With transition-state theory with Eckart tunneling on ωB97M-V//ωB97X-D3(BJ) (ωB97X-V for some structures), we obtain for the gas-phase silylation MoOF4 + SiHCl3 → MoO(SiCl3)F3 + HF (remark: not checked against measurements) a log₁₀ reaction probability per collision (100 °C, high-pressure limit) of -33.1, a log₁₀ reaction probability per collision (200 °C, high-pressure limit) of -27.3, a log₁₀ reaction probability per collision (300 °C, high-pressure limit) of -23.4 and a log₁₀ reaction probability per collision (400 °C, high-pressure limit) of -20.7.
Calculations on diamond (Fd-3m structure) in which boron substitutes for 0.781% of the carbon atoms (1.4×10²¹ impurities per cubic centimeter) (periodic charge-neutral doping, pristine r2SCAN lattice constants) with DFT-r2SCAN (remark: not checked against measurements) yield a calculated bandgap variation arising from impurity-induced lattice strain alone of -0.006 eV.